Within HSE, Cs₂SnCl₅Br (space group I4mm, no. 107) (remark: doubtful) is found to have a harmonic average of the effective mass of holes over crystal directions of 1.655 m0.